Computed values

* methylated a-SiO2 (SiOCH model) with 2.8 Si-CH3 and 1.4 OH per nm², reaction OH* + MeSH → SMe* + H2O (MeSH = methanethiol), 1.45 nm² supercell, gas pressure 10 Pa: transition-state theory on HSE06-D3(BJ)//r²SCAN+rVV10 (remark: r2SCAN+rVV10 missed its lab check on sticking probabilities; one patch of a glass that a learned potential made; the slab may have a lower form; with estimated vibrations) Arrhenius activation energy Ea with the adsorbed state as initial state, T = 250 °C 1.61 eV, log k (base 10, k in s⁻¹) for the surface reaction from the adsorbed state at 250 °C -4.3, decadic logarithm of the reverse reaction rate constant, k in s⁻¹, at 250 °C 3.9, base-10 logarithm of the reactive sticking coefficient, 250 °C -14.9
* bare W(110) slab, reaction Mo(CO)6 → Mo(CO)5* + CO* at a full inhibitor layer of hexanethiol (bound by HexSH → C6H13S* + ½ H2; 6.1 per nm²), less one molecule per cell,, 1.48 nm² supercell, gas pressure 10 Pa: transition-state theory on rev-vdW-DF2//r²SCAN+rVV10 (remark: not checked against measurements; a lower path may exist; from a constrained structure, not a true saddle; the reference layer relaxed to a lower form; the top may be a constrained point on the way into the layer; with estimated vibrations) Arrhenius activation energy Ea with the adsorbed state as initial state, T = 250 °C 3.36 eV, log k (base 10, k in s⁻¹) for the surface reaction from the adsorbed state at 250 °C -22.0, decadic logarithm of the reverse reaction rate constant, k in s⁻¹, at 250 °C -23.1, base-10 logarithm of the reactive sticking coefficient, 250 °C -35.5
* bare Ru(0001) slab, reaction Ru(EtCp)2 → C14H17Ru* + H* (by C-H scission; Ru(EtCp)2 = bis(ethylcyclopentadienyl)ruthenium) at a full inhibitor layer of benzenethiol (bound by PhSH → C6H5* + S* + ½ H2; 1.9 per nm²), less one molecule per cell,, 1.57 nm² supercell, gas pressure 10 Pa: transition-state theory on rev-vdW-DF2//r²SCAN+rVV10 (remark: not checked against measurements; an unconfirmed saddle; the inhibitors move aside, over an unknown barrier; with estimated vibrations) Arrhenius activation energy Ea with the adsorbed state as initial state, T = 250 °C 1.15 eV, log k (base 10, k in s⁻¹) for the surface reaction from the adsorbed state at 250 °C 2.0, base-10 logarithm of the reactive sticking coefficient, 250 °C -1.4
* amorphous Si3N4 with 4.3 NH2 and 4.3 NH per 100 Å² of surface, reaction [C2H2N3]* + Mo(CO)6 → [C2H2N3]Mo(CO)5* + CO at a full inhibitor layer of 1,2,4-triazole (bound by triazole + NH2* → C2H2N3* + NH3; 3.4 per nm²), 1.16 nm² supercell, gas pressure 10 Pa: transition-state theory on rev-vdW-DF2//r²SCAN+rVV10 (remark: not checked against measurements; its edge-sharing tetrahedra may be unusually reactive; one patch of a glass that a learned potential made; the slab has a lower form; with estimated vibrations) Arrhenius activation energy Ea with the adsorbed state as initial state, T = 250 °C 1.28 eV, log k (base 10, k in s⁻¹) for the surface reaction from the adsorbed state at 250 °C 0.7, decadic logarithm of the reverse reaction rate constant, k in s⁻¹, at 250 °C 6.3, base-10 logarithm of the reactive sticking coefficient, 250 °C -11.7